When the reaction NiCp2* → Ni(cyclo[CCHCHCHCH])(Cp)* + H* on Ni/Si-terminated NiSi(111) precovered with 5.2 Cl per nm² (cell cross-section 1.54 nm^2) is calculated with harmonic transition-state theory on rev-vdW-DF2 (remark: this method missed its lab check on clean surfaces' barriers; the layer rearranges into a higher form than its reference, and a lower one may exist; the search may have missed a lower arrangement of the layer; any barrier to entering the layer is left out; may be too fast, as any rise to the separated fragments isn't counted), the log₁₀ of the reaction probability per gas-surface collision at 300 °C, without blocking by the layer is -3.8.

We ran r²SCAN with HSE06 band edges on a Ge substitutional on Mg in MgZn₃Se₄ (P4̄3m) (alloy with ordered site occupancies) (remark: the host's gap may be too narrow) and found that its (2+/+) double donor level above the valence band is 1.21 eV, its (2+/+) double donor level below the conduction band is 1.43 eV, its (+/0) donor level above the valence band is 1.50 eV and its (+/0) donor level below the conduction band is 1.14 eV.

When a Ge vacancy near the interface of HfO2 on Ge(001) (7.5 Å into the Ge from interface 1, the upper (001) face of Ge against HfO2, at a site bonded to 4 Ge, Fermi level at the VBM of Ge, against Ge) is calculated with HISS (remark: one site in one model; includes a wider rearrangement of the stack; not checked against measurements), the defect formation energy in charge state +1 is 3.71 eV.

We ran RPBE//r²SCAN+rVV10 on the etch step (*O)3SiF + HF(g) + H2O(g) → (*O)2SiF2 + *OH + H2O(g) (HF breaking the Si-O back bond, with H2O as the proton's relay) on α-cristobalite SiO₂(101) with 4.9 × 10¹⁴ NH₂ cm⁻² (supercell cross-section 1.63 nm²) (remark: not checked against measurements; a proton is already shared or passed in the adsorbed state; other bonds change too; the surface is metastable, as it has a lower form) and found that its coadsorption energy E_coads of both reactant molecules (negative = bound) is -0.63 eV.

We ran PBEsol on HSE06 geometries on interstitial H (charge +1; 2.3 Å into the amorphous SiO2 from the interface; nearest its centre are H at 0.0 Å, O at 1.0 Å and O at 2.0 Å) in a stack of amorphous Al₂O₃ on an amorphous SiO₂ substrate (remark: atoms' shifts narrowly missed their lab check; one small model of the interface; includes a wider rearrangement of the stack) and found that its initial-state O 1s BE with the defect minus that without it, for one atom 3.4 Å from the defect center is 0.41 eV, its defect-induced O 1s BE shift without final-state effects (one atom 3.5 Å from the defect center, lower signed value of the 2 site types there) is 0.35 eV, its defect-induced O 1s BE shift without final-state effects (one atom 3.5 Å from the defect center, higher signed value of the 2 site types there) is 0.48 eV and its initial-state O 1s BE with the defect minus that without it, for one atom 3.6 Å from the defect center is -0.21 eV.

When Si diffusion along the Σ7 (21-30)[0001] symmetric tilt grain boundary in hcp Ru is calculated with RPBE (remark: the same calculation in r2SCAN missed its lab check), the activation enthalpy of diffusion in the [0001] direction, including any defect formation enthalpy is 1.78 eV and the activation enthalpy of diffusion in the [45̄10] direction, including any defect formation enthalpy is 3.67 eV.

We ran rev-vdW-DF2//r²SCAN+rVV10 on the reaction 1/2 H2(g) → H(surface) on H adsorbed on clean cubic TaN(100), coverage 7.8 nm⁻² (0.77 nm^2 surface supercell) (remark: not checked against measurements; a rebuilt layer, which a real surface needn't reach; r2SCAN+rVV10's magnetism here may be an artefact; the starting surface has a lower form) and found that its incremental reaction energy, averaged from 5.2 per nm² up to this coverage is -0.16 eV.

When a solute B atom at the coincidence boundary between the (0001) faces of Ru and Ti (1 solute per 1.01 nm², 16:13 surface unit cell match, twist angle 13.9°, Ti strain 2.2% and 2.2%) is calculated with r2SCAN meta-GGA (remark: not checked against measurements; an idealized interface, with no sites tried inside the Ti), the minimum segregation energy over all sites, relative to an interstitial site in bulk Ru (negative if bound) is -1.60 eV.

When Be-doped GaAlAs₂ (P-4m2, 3.12% of Al sites substituted, 3.4×10²⁰ cm⁻³) (ordered alloy supercell, periodic charge-neutral doping, pristine r2SCAN lattice constants, SOC not included) is calculated with r2SCAN meta-GGA (remark: not checked against measurements), the carrier group velocity at the Fermi surface divided by that of the pristine host band, corrected for the array's zone folding is 0.99, the spectral weight retained by the unfolded band at E_F is 98 %, the Be band character at E_F is 0.5 % and the contribution of the replaced host atom to the band at the Fermi surface before doping is 0.2 %.

We ran RPBE//r²SCAN+rVV10 on the etch step (*Si)(*SiH)2Si• + CF3I(g) → (*Si)(*SiH)2SiI + CF3(g) (the dangling bond taking I from CF3I) on H-terminated Si(110) (one H per surface Si atom) (supercell cross-section 1.25 nm²) (remark: r2SCAN+rVV10 missed its lab check on barriers; a barrierless path may exist; semilocal DFT tends to lower or remove radicals' barriers; the saddle may be that of another motion) and found that its activation energy from the adsorbed state is -0.01 eV, its energy of the transition state with respect to the infinitely separated reactants is 0.11 eV, its backward barrier from the surface-bound products is 0.28 eV and its overall energy barrier (largest increase from any state to a subsequent one, including desorption) is 0.13 eV.

We ran r²SCAN+rVV10//rev-vdW-DF2 on the reaction CHCHCHCHCHC* → CCHCHCHCHC* + H* on Al/Ru-terminated RuAl(110) (remark: not checked against measurements; the slab's lower magnetic state isn't used) and found that its ΔE_r (each adsorbed species calculated separately) is -0.45 eV.

When a Si-on-Hf antisite defect complexed with an Al substitutional on Si in hafnon (HfSiO₄) (charge 0, spin 1/2, about C1 symmetry, nucleus: Si with 4 O at 1.57 to 1.64 Å, 2.77 Å from the atom with the most spin) is calculated with r²SCAN on HSE06 geometries (remark: a lower, rearranged state exists), the spin density integrated over the atom's Voronoi cell is -0.004 electrons.